DFT results

orthorhombic RuTeSe(010) surface (space group Pmn21), slab thickness = 6.2 Å; GGA-PBE; electron work function: 4.68 eV
MgCdZnO3 (space group Cm); GGA-PBEsol (remark: doubtful); average high-frequency dielectric constant: 5.029; static refractive index n(0) averaged over directions: 2.243
orthorhombic Bi2SO5 (space group Aem2), neutral O_{i} defect, 32 atoms/cell; PBE+D3(BJ); largest displacement of a host atom: 0.446 Å
rhombohedral InGa3SbP3 (space group R3m); PBE0; calculated electronic band gap: 1.66 eV